Computed values

formula  space group  theory  net magnetic moment [μB per atom]
Cs₂LaUSe₄  No. 10  r2SCAN+rVV10  0.38
Ag₂CoPdF₆  No. 2  r2SCAN+U  0.00
KTlMn₂Cl₆  No. 15  r2SCAN+U+rVV10  0.00
MnPdSb₆  No. 12  r2SCAN+rVV10  0.00
MnPt₆Al₅  No. 12  r2SCAN  0.00
NaBiCo₂F₈  No. 65  r2SCAN+U  0.00
Rb₂USe₂Br₂  No. 139  r2SCAN+rVV10  0.00
HgNp₂Cl₇  No. 65  r2SCAN+rVV10  0.00
Cs₂TiI₅  No. 107  r2SCAN+U+rVV10  0.00
NaMnTeO6  P-31c  r2SCAN  0.22
Li₃Ce₃PuS₈  No. 166  r2SCAN  0.47
Ba₂CrO₃F  No. 129  r2SCAN+U  0.00
RbRh4O8  C2/m  r2SCAN  0.00
AgSeO₃  No. 2  r2SCAN+rVV10  0.00
KUWO6  Imma  r2SCAN+U  0.00
V₅W₄Zn  No. 123  r2SCAN  0.00